transition-state theory on PBE0-D3(BJ) on r2SCAN+rVV10 geometries run on hydrogenated amorphous silicon carbonitride (SiCN:H) with 39% H (modelled as Si36N22C28H54), one H2 molecule (remark: not checked against measurements; the glass is a bond-switching model; uncertain by an order of magnitude or more; a real film may be far more permeable; in some cells what the saddle joins is unconfirmed, or the top is approximate, as no saddle converged) finished: dilute-gas permeability at 25 °C (log10 of the value in mol/(m s Pa), median of 5 cells) = -14.9, dilute-gas permeability at 200 °C (log10 of the value in mol/(m s Pa), median of 5 cells) = -14.1, dilute-gas permeability at 400 °C (log10 of the value in mol/(m s Pa), median of 5 cells) = -13.6
transition-state theory on r2SCAN+rVV10 run on densified a-SiO2, one CO2 molecule, one amorphous cell, at its Si9O9 ring bottleneck, nearest atom 1.95 Å from the center in the gas-free matrix, minimum penetrant–matrix distance C–O 2.35 Å (remark: not checked against measurements; the glass is a bond-switching model; uncertain by an order of magnitude or more; a real film may be far more permeable) finished: common logarithm of that cell's permeation coefficient in mol/(m s Pa) for a dilute gas at 25 °C = -38.7, common logarithm of that cell's permeation coefficient in mol/(m s Pa) for a dilute gas at 200 °C = -30.4, common logarithm of that cell's permeation coefficient in mol/(m s Pa) for a dilute gas at 400 °C = -26.2, common logarithm of that cell's permeation coefficient in mol/(m s Pa) for a dilute gas at 900 °C = -21.7